Simulation summary

According to DFT-r2SCAN, Mg₂Ir₅InB₂ (space group P4/mbm) has an unscreened free-electron (Drude) plasma energy of 4.63 eV, a minimum unscreened plasma energy over polarizations of 3.91 eV, a position of the lowest plasmon resonance of 20.81 eV, a solar absorptance αs (opaque) of 46 %, a VLT (10 nm film) of 27 % and a hyperbolic spectral bandwidth Δ(ħω) of 0.00 eV.
At the DFT-r2SCAN level, Ba₂Pd₄InGa₃ (space group P4̄m2) shows an unscreened free-electron (Drude) plasma energy of 4.66 eV, a minimum unscreened plasma energy over polarizations of 3.40 eV, a position of the lowest plasmon resonance of 11.02 eV, a plasmonic quality factor −ε1/ε2 at 633 nm of 0.96, a solar absorptance αs (opaque) of 32 % and a VLT (10 nm film) of 39 %.
At the DFT-r2SCAN level, Pd₅Cu₄Au (space group P4/mmm) shows an unscreened free-electron (Drude) plasma energy of 5.73 eV, a minimum unscreened plasma energy over polarizations of 5.30 eV, a plasmonic quality factor −ε1/ε2 at 633 nm of 0.44, a solar absorptance αs (opaque) of 36 %, a VLT (10 nm film) of 26 % and a hyperbolic spectral bandwidth Δ(ħω) of 0.00 eV.
At the DFT-r2SCAN level, BiRhTe (space group Pmn2₁) shows an unscreened free-electron (Drude) plasma energy of 2.48 eV, a minimum unscreened plasma energy over polarizations of 2.00 eV, a position of the lowest plasmon resonance of 17.63 eV, an interband transition threshold of 0.42 eV, a solar absorptance αs (opaque) of 47 % and a VLT (10 nm film) of 18 %.
At the DFT-r2SCAN level, Mg8Ag6Sn (space group R-3) shows an unscreened free-electron (Drude) plasma energy of 4.80 eV, a minimum unscreened plasma energy over polarizations of 4.30 eV, a position of the lowest plasmon resonance of 9.15 eV, a plasmonic quality factor −ε1/ε2 at 633 nm of 0.75, a solar absorptance αs (opaque) of 27 % and a VLT (10 nm film) of 27 %.
At the DFT-r2SCAN level, Y₂Pt₅Cu₅ (space group Pmmm) shows an unscreened free-electron (Drude) plasma energy of 4.60 eV, a minimum unscreened plasma energy over polarizations of 4.12 eV, a plasmonic quality factor −ε1/ε2 at 633 nm of 0.51, a solar absorptance αs (opaque) of 35 %, a VLT (10 nm film) of 28 % and a hyperbolic spectral bandwidth Δ(ħω) of 0.00 eV.
According to DFT-r2SCAN, Zr₆InAl (space group Pm3̄) has an unscreened free-electron (Drude) plasma energy of 3.43 eV, a position of the lowest plasmon resonance of 15.79 eV, a plasmonic quality factor −ε1/ε2 at 633 nm of 0.30, a solar absorptance αs (opaque) of 34 %, a VLT (10 nm film) of 21 % and an average interband contribution to Im(ε) in the 800–2500 nm range of 57.
According to DFT-r2SCAN, Zr₂NbMoC₄ (space group R3m) has an unscreened free-electron (Drude) plasma energy of 3.64 eV, a minimum unscreened plasma energy over polarizations of 3.54 eV, a position of the lowest plasmon resonance of 22.00 eV, a plasmonic quality factor −ε1/ε2 at 633 nm of 0.03, a solar absorptance αs (opaque) of 46 % and a VLT (10 nm film) of 34 %.